Within DD-RSH-CAM with spin-orbit coupling, tetragonal LiAgI₂ (No. 122) is found to have a computed DD-RSH-CAM direct–fundamental gap difference E_g,dir − E_g of 0.00 eV.
Within DD-RSH-CAM with spin-orbit coupling, rhombohedral ordered Rb₀.₅Na₀.₅I (No. 166) is found to have a computed DD-RSH-CAM direct–fundamental gap difference E_g,dir − E_g of 0.00 eV.
Within DD-RSH-CAM with spin-orbit coupling, tetragonal ZnBe(SeCN)₄ (No. 82) is found to have a computed DD-RSH-CAM direct–fundamental gap difference E_g,dir − E_g of 0.36 eV.
monoclinic KBeBO₃ (No. 12) was studied in DD-RSH-CAM, where its computed DD-RSH-CAM direct–fundamental gap difference E_g,dir − E_g equals 0.00 eV.
Within DD-RSH-CAM with spin-orbit coupling, orthorhombic Na₅PS₄Br₂ (No. 38) is found to have a computed DD-RSH-CAM direct–fundamental gap difference E_g,dir − E_g of 0.04 eV.
Within DD-RSH-CAM with spin-orbit coupling, 4H-PbI2 (P63mc) is found to have a computed DD-RSH-CAM direct–fundamental gap difference E_g,dir − E_g of 0.00 eV.
Within DD-RSH-CAM with spin-orbit coupling, tetragonal silver aluminium diselenide (No. 115) is found to have a computed DD-RSH-CAM direct–fundamental gap difference E_g,dir − E_g of 0.00 eV.
rhombohedral BaSnTe₂ (No. 166) was studied in DD-RSH-CAM with spin-orbit coupling, where its computed DD-RSH-CAM direct–fundamental gap difference E_g,dir − E_g equals 0.00 eV.
rhombohedral Sn₃AsBr₃ (No. 160) was studied in DD-RSH-CAM with spin-orbit coupling, where its computed DD-RSH-CAM direct–fundamental gap difference E_g,dir − E_g equals 0.09 eV.
Within DD-RSH-CAM with spin-orbit coupling, monoclinic LiIn₃Br₆ (No. 14) is found to have a computed DD-RSH-CAM direct–fundamental gap difference E_g,dir − E_g of 0.10 eV.
Within DD-RSH-CAM with spin-orbit coupling, rhombohedral Na₄SrP₂ (No. 166) is found to have a computed DD-RSH-CAM direct–fundamental gap difference E_g,dir − E_g of 0.02 eV.
rhombohedral caesium lead fluoride was studied in DD-RSH-CAM with spin-orbit coupling, where its computed DD-RSH-CAM direct–fundamental gap difference E_g,dir − E_g equals 0.03 eV.
hexagonal Rb₃BaSbTe (No. 187) was studied in DD-RSH-CAM with spin-orbit coupling, where its computed DD-RSH-CAM direct–fundamental gap difference E_g,dir − E_g equals 0.00 eV.
KLiTe (P-6m2) was studied in DD-RSH-CAM with spin-orbit coupling, where its computed DD-RSH-CAM direct–fundamental gap difference E_g,dir − E_g equals 0.14 eV.
Within DD-RSH-CAM with spin-orbit coupling, delafossite LuAgO₂ is found to have a computed DD-RSH-CAM direct–fundamental gap difference E_g,dir − E_g of 1.02 eV.
tetragonal Cs₄BaI₆ (No. 139) was studied in DD-RSH-CAM with spin-orbit coupling, where its computed DD-RSH-CAM direct–fundamental gap difference E_g,dir − E_g equals 0.02 eV.
Within DD-RSH-CAM with spin-orbit coupling, CsCl-type thallium monochloride is found to have a computed DD-RSH-CAM direct–fundamental gap difference E_g,dir − E_g of 0.26 eV.
Within DD-RSH-CAM with spin-orbit coupling, cubic Na₃AgCl₄ (No. 221) is found to have a computed DD-RSH-CAM direct–fundamental gap difference E_g,dir − E_g of 1.57 eV.
tetragonal NaMgP (No. 129) was studied in DD-RSH-CAM, where its computed DD-RSH-CAM direct–fundamental gap difference E_g,dir − E_g equals 0.00 eV.
Within DD-RSH-CAM with spin-orbit coupling, orthorhombic Sr₃Ga₂N₄ (No. 52) is found to have a computed DD-RSH-CAM direct–fundamental gap difference E_g,dir − E_g of 0.00 eV.
Within DD-RSH-CAM with spin-orbit coupling, orthorhombic YGaGeO₅ (No. 55) is found to have a computed DD-RSH-CAM direct–fundamental gap difference E_g,dir − E_g of 0.04 eV.
Within DD-RSH-CAM with spin-orbit coupling, monoclinic Na₂ZnGeS₄ (No. 7) is found to have a computed DD-RSH-CAM direct–fundamental gap difference E_g,dir − E_g of 0.00 eV.
triclinic InGa₂Se₂S (No. 1) was studied in DD-RSH-CAM with spin-orbit coupling, where its computed DD-RSH-CAM direct–fundamental gap difference E_g,dir − E_g equals 0.00 eV.
Within DD-RSH-CAM, hexagonal LiCaP (No. 194) is found to have a computed DD-RSH-CAM direct–fundamental gap difference E_g,dir − E_g of 0.49 eV.
LiSmS2 (R-3m) was studied in DD-RSH-CAM (remark: 4f levels left out), where its computed DD-RSH-CAM direct–fundamental gap difference E_g,dir − E_g equals 1.01 eV.
Within DD-RSH-CAM with spin-orbit coupling, cubic Cs₂LiBiCl₆ (No. 225) is found to have a computed DD-RSH-CAM direct–fundamental gap difference E_g,dir − E_g of 0.54 eV.
orthorhombic LiGeBr₃ (No. 62) was studied in DD-RSH-CAM with spin-orbit coupling, where its computed DD-RSH-CAM direct–fundamental gap difference E_g,dir − E_g equals 0.12 eV.
Within DD-RSH-CAM with spin-orbit coupling, monoclinic NaH₂S(SeH) (No. 9) is found to have a computed DD-RSH-CAM direct–fundamental gap difference E_g,dir − E_g of 0.00 eV.
rhombohedral MgAl₂Se₄ (No. 166) was studied in DD-RSH-CAM with spin-orbit coupling, where its computed DD-RSH-CAM direct–fundamental gap difference E_g,dir − E_g equals 0.00 eV.
ilmenite-type zinc metagermanate was studied in DD-RSH-CAM with spin-orbit coupling, where its computed DD-RSH-CAM direct–fundamental gap difference E_g,dir − E_g equals 0.20 eV.
Within DD-RSH-CAM with spin-orbit coupling, K2CdSnS4 (I-4) is found to have a computed DD-RSH-CAM direct–fundamental gap difference E_g,dir − E_g of 0.00 eV.
Within DD-RSH-CAM with spin-orbit coupling, tetragonal NaPbSeBr (No. 129) is found to have a computed DD-RSH-CAM direct–fundamental gap difference E_g,dir − E_g of 0.00 eV.